DFT results

formula; system; method; remark; segregation energy from its most stable site in bulk Cu (negative if bound) (most stable site) [eV]
N at the Σ9 (221)[1-10] symmetric tilt grain boundary in fcc Cu; 1.3 solute atoms per nm²; RPBE; the same calculation in r2SCAN missed its lab check; -0.39